{"compound": "Pt4Te3S", "space_group": "I-42m", "method": "DFT-LDA", "remark": "doubtful: the cell and its end members may not have kept one structure", "mixing energy relative to PtS and PtTe in the P42/mmc structure [meV per atom]": 76.22}